{"formula": "BaSr2PdO5", "sg": "#71", "xc": "r2SCAN", "formation energy per atom [eV atom⁻¹]": -2.25}
{"formula": "Hf2Tl2B", "sg": "P-3m1", "case": "face: (0 0 1)", "xc": "PET-OMat, on slabs that it relaxed and DFT didn't", "area-weighted surface energy ⟨γ⟩ from the Wulff construction (MLIP-relaxed slabs, no DFT relaxation) [J m-2]": 0.87, "A_hkl/A_total of the dominant {hkl} form in the Wulff construction (MLIP-only slab relaxation) [%]": 41, "flatness of the Wulff polyhedron from surface slabs optimised solely by an ML potential": 1.97, "equilibrium morphology elongation from slabs optimized solely with a machine-learned force field": 1, "equilibrium morphology sphericity from slabs optimized solely with a machine learning force field": 0.84, "fraction of the equilibrium crystal shape covered by {001} facets, from slabs relaxed only with a machine-learned potential [%]": 41}